DFT results

According to GGA-PBEsol, a 2D slab of In2Ga2Se3Te has a length of lattice vector a of 3.927 Å, a unit cell dimension b of 6.814 Å and an out-of-plane distance between the outermost atoms of 5.299 Å.
According to GGA-PBEsol, Mg2Pd3O8 (P6_3mc) has a length of lattice vector a of 6.054 Å and a lattice constant c of 9.043 Å.
At the GGA-PBEsol level, Ge5Si3 (P3m1) shows a length of lattice vector a of 3.942 Å and a lattice constant c of 25.89 Å.
At the LDA level, spinel MgGa2O4 (Fd-3m) shows a length of lattice vector a of 8.280 Å. As measured, it has a = 8.295 Å (spinel).
According to GGA-PBEsol, a Sb_Te center (site 1 of 4) in Te4S5 (P1) (25% Sb-doped) has a length of lattice vector a of 6.611 Å, a unit cell dimension b of 6.657 Å, a lattice constant c of 6.533 Å, an avg. dopant–NN distance (2 neighbors) of 2.497 Å and a relative variation of the volume per atom of -4.546 %.
At the GGA-PBEsol level, a Ga_Cd center in antiperovskite Ni3CdC (Pm-3m) (1 of 8 replaced) shows a length of lattice vector a of 3.801 Å, an avg. dopant–NN distance (12 neighbors) of 2.572 Å and a relative variation of the volume per atom of -0.795 %.
According to r²SCAN, B substituting for Si (site 2 of 4) in Ge2Si (Pm) (1 in 8) has a length of lattice vector a of 5.516 Å, a unit cell dimension b of 3.899 Å, a lattice constant c of 11.73 Å, an avg. dopant–NN distance (4 neighbors) of 2.115 Å and a relative variation of the volume per atom of -3.385 %.
At the GGA-PBE level, In3GaP2As2 (P-4m2) shows a length of lattice vector a of 4.208 Å and a lattice constant c of 11.92 Å.
At the r²SCAN level, an O_N center in Zr3CN2 (I4/mmm) (10% O-doped) shows a length of lattice vector a of 3.271 Å, a lattice constant c of 13.94 Å, an avg. dopant–NN distance (6 neighbors) of 2.398 Å and a relative variation of the volume per atom of 0.104 %.
According to GGA-PBEsol, Ti substituting for Ta in MgTa2O6 (P42/mnm) (1 in 8) has a length of lattice vector a of 4.718 Å, a lattice constant c of 9.161 Å, an avg. dopant–NN distance (6 neighbors) of 1.966 Å and a relative variation of the volume per atom of -0.634 %.
At the r²SCAN level, AgCuAl3 (P3m1) shows a length of lattice vector a of 4.221 Å and a lattice constant c of 5.202 Å.
According to GGA-PBEsol, Ga4PAs2Sb (R3m) has a length of lattice vector a of 4.044 Å and a lattice constant c of 39.71 Å.
At the r²SCAN level, a Nb_Sn center in Sr3Sn2O7 (Cmcm) (1 of 4 replaced) shows a length of lattice vector a of 20.47 Å, a unit cell dimension b of 5.837 Å, a lattice constant c of 5.751 Å, an avg. dopant–NN distance (6 neighbors) of 2.044 Å and a relative variation of the volume per atom of 0.306 %.
According to GGA-PBE, Pd substituting for Rh in RhPt2 (P-3m1) (under +1.5% of biaxial strain in the (0001) plane ({111} on the underlying cubic axes), 25% Pd) has a length of lattice vector a of 2.819 Å, a lattice constant c of 6.720 Å, an avg. dopant–NN distance (12 neighbors) of 2.791 Å and a relative variation of the volume per atom of 0.401 %.
According to LDA, Si substituting for Al in InAlN2 (P3m1) (1 in 9) has a length of lattice vector a of 3.272 Å, a lattice constant c of 5.444 Å, an avg. dopant–NN distance (4 neighbors) of 1.813 Å and a relative variation of the volume per atom of -0.050 %.
According to GGA-PBEsol, a Ge_Ga center in GaAl2B2N5 (R3m) (1 of 4 replaced) has a length of lattice vector a of 2.915 Å, a lattice constant c of 35.89 Å, an avg. dopant–NN distance (4 neighbors) of 1.844 Å and a relative variation of the volume per atom of -0.094 %.
At the GGA-PBEsol level, Li substituting for Ni (site 1 of 6) in MnFe2Pt3Ni6 (Pmm2) (8.33% Li) shows a length of lattice vector a of 3.634 Å, a unit cell dimension b of 3.619 Å, a lattice constant c of 10.99 Å, an avg. dopant–NN distance (12 neighbors) of 2.595 Å and a relative variation of the volume per atom of 0.189 %.
According to PBE+D3(BJ), Mo4S7Te (Pm) has a length of lattice vector a of 5.504 Å, a unit cell dimension b of 3.189 Å, a lattice constant c of 12.40 Å and a β (conventional cell) of 90.06 °.
According to GGA-PBE, WCu (P4/mmm) has a length of lattice vector a of 2.646 Å, a lattice constant c of 4.029 Å, a crystal density of 14.57 g/cm3, a mean nearest-neighbour distance of 2.646 Å and a shortest interatomic distance of 2.646 Å.
According to GGA-PBE, TaCo2Al (P4/mmm) has a length of lattice vector a of 4.212 Å, a lattice constant c of 2.990 Å, a crystal density of 10.20 g/cm3, a mean nearest-neighbour distance of 2.583 Å and a mean interatomic distance between aluminum and its 12 nearest neighbouring atoms of 2.715 Å.
At the rVV10 level, NbMoS4 (P-6m2) (under +3% of biaxial strain in the (0001) plane) shows a length of lattice vector a of 3.323 Å and a lattice constant c of 12.23 Å.
At the GGA-PBEsol level, an Au_Mg center in MgInAlO4 (R3m) (1 of 4 replaced) shows a length of lattice vector a of 3.314 Å, a lattice constant c of 25.40 Å, an avg. dopant–NN distance (4 neighbors) of 2.189 Å and a relative variation of the volume per atom of 2.700 %.
At the r²SCAN level, an O_N center in w-BN (1 of 18 replaced) shows a length of lattice vector a of 2.553 Å, a lattice constant c of 4.218 Å, an avg. dopant–NN distance (4 neighbors) of 1.671 Å and a relative variation of the volume per atom of 0.642 %.
At the GGA-PBE level, Sn substituting for Al (site 2 of 3) in TiNbAl6 (Cmmm) (4.17% Sn) shows a length of lattice vector a of 5.470 Å, a unit cell dimension b of 8.668 Å, a lattice constant c of 5.465 Å, an avg. dopant–NN distance (12 neighbors) of 2.904 Å and a relative variation of the volume per atom of 1.286 %.
According to GGA-PBEsol, Cd substituting for Cu in Cu2InAlO4 (P-3m1) (1 in 8) has a length of lattice vector a of 3.072 Å, a lattice constant c of 11.70 Å, an avg. dopant–NN distance (2 neighbors) of 2.105 Å and a relative variation of the volume per atom of 1.940 %.
At the r²SCAN level, TaNb2Co3 (P4/mmm) shows a length of lattice vector a of 3.075 Å and a lattice constant c of 9.252 Å.
At the PBE+D3(BJ) level, SnSSe (P63mc) shows a length of lattice vector a of 3.751 Å, a lattice constant c of 11.91 Å, a crystal density of 5.260 g/cm3, a mean nearest-neighbour distance of 2.644 Å and an average spacing between neighboring layers of 5.953 Å.
According to GGA-PBE, Ge5Si3C2 (Cm) has a length of lattice vector a of 12.05 Å, a unit cell dimension b of 3.660 Å, a lattice constant c of 9.123 Å, a crystal density of 4.465 g/cm3, a mean nearest-neighbour distance of 2.150 Å and a β (conventional cell) of 119.4 °.
At the GGA-PBEsol level, Ca2GaSb (Amm2) shows a length of lattice vector a of 4.190 Å, a unit cell dimension b of 4.576 Å, a lattice constant c of 11.28 Å, a crystal density of 4.172 g/cm3, a mean nearest-neighbour distance of 2.956 Å and a shortest interatomic distance of 2.809 Å.
At the GGA-PBEsol level, defect chalcopyrite ZnGa2S4 shows a length of lattice vector a of 5.255 Å and a lattice constant c of 10.32 Å. In experiments on it, a = 5.274, c = 10.44 Å (defect chalcopyrite, 298 K, structure assignment uncertain).
At the PBE+D3(BJ) level, an I_Te center (site 4 of 5) in HfPt2SeTe5 (P3m1) (1 of 20 replaced) shows a length of lattice vector a of 3.968 Å, a lattice constant c of 16.90 Å, an avg. dopant–NN distance (3 neighbors) of 2.795 Å and a relative variation of the volume per atom of 1.007 %.
At the GGA-PBEsol level, Ni substituting for Cu in Cu2TlTe2 (I4/mmm) (10% Ni) shows a length of lattice vector a of 3.894 Å, a lattice constant c of 15.36 Å, an avg. dopant–NN distance (8 neighbors) of 2.634 Å and a relative variation of the volume per atom of -0.874 %.